Calculated properties

Q: What does rev-vdW-DF2 give for CCOH adsorbed on Ru(0001)?
A: The nearest-neighbour C_ads–Ru_surf distance is 2.00 Å, the d(C–C) in the adsorbate is 1.43 Å, the C–O bond distance in the adsorbate is 1.35 Å and the O–H bond distance in the adsorbate is 0.98 Å.